First-principles data

r²SCAN run on La4Ti9Si4O30 (C2/m) finished: bulk elastic modulus = 150 GPa
r²SCAN run on Sr2RuNbO6 (P4/mbm), neutral O vacancy, μ_O at the O-rich limit finished: formation energy = 4.0 eV
RPBE run on Pd2AuBi (Fm-3m), (110) facet finished: surface energy = 0.5 J/m^2
r2SCAN for the defects, against the other code's G0W0 band edges run on orthorhombic lutetium orthoaluminate finished: p-type pinning energy E_pin(p) − E_VBM(G₀W₀) = 1.48 eV, n-type doping limit below the G0W0 CBM = 2.38 eV
r²SCAN run on Cu2TiTe3 (C2/m), neutral Cu vacancy finished: total magnetic moment change ΔM upon vacancy formation = 0.00 Bohr magnetons
HSE06 run on Cu2ScTe3 (C2/m) finished: calculated bandgap energy = 0.0 eV
HSE06 run on Ba4TiN4 (P-1) finished: calculated bandgap energy = 1.5 eV
band alignment in G0W0 (on r2SCAN's bands) run on YMoN3 (C2/c), (110) surface (remark: about 0.5 eV more on a face of like energy) finished: E_vac − E_VBM (G0W0, lowest-energy surface) = 6.51 eV, G0W0 electron affinity of the most stable surface = 3.39 eV
r2SCAN, against HSE06's band edges run on orthorhombic silver indium disulfide, Ni substitutional on In finished: donor level below the CBM = 1.36 eV, acceptor level above the VBM = 0.95 eV, ionisation energy of the defect's deepest level with respect to the closer band edge = 0.66 eV
r2SCAN, harmonic run on Mg2AsN3 (Cmc21) finished: r2SCAN frequency of the lowest optical mode at Γ (negative values denote imaginary frequencies) = 190 cm^-1, r2SCAN maximum zone-center phonon frequency without the nonanalytic correction = 838 cm^-1, r2SCAN minimum phonon frequency ω_min over cell-doubling modes (< 0 if imaginary) = 123 cm^-1, frequency of the most unstable phonon mode from r2SCAN (negative, or 0 if all modes are stable) = 0 cm^-1, upper limit of the r2SCAN phonon spectrum = 915 cm^-1, mode-averaged phonon frequency ω_avg from the r2SCAN meta-GGA = 441 cm^-1
revTPSS run on Dy2Co2Ga (Immm) (remark: 4f moments left out; the magnetic order is undecided) finished: net magnetic moment μ = 0.0 Bohr magnetons per atom
r²SCAN run on LaRhIn2 (Cmcm), (010) surface finished: work function φ = 3.1 eV